BiIrTe (P213) by HSE06 hybrid DFT -> calculated band-gap energy 1.02 eV
InGa6N7 (I-4m2) by HSE06 hybrid DFT -> calculated band-gap energy 2.33 eV
Ca6HfS8 (Fm-3m) by HSE06 hybrid DFT -> calculated band-gap energy 3.30 eV
1T-PtS2, start: r²SCAN by GW (G0W0 from r2SCAN) -> calculated band-gap energy 0.78 eV [expt.: band gap = 0.95 eV]